Simulation summary

A neutral Zn-on-La antisite in La2AgZn4Ge3 (P-4m2) (30-atom cell, from the pure elements) was studied in r2SCAN+SOC (remark: doubtful: it includes the strain energy of another functional's geometry), where its defect formation energy equals 3.66 eV.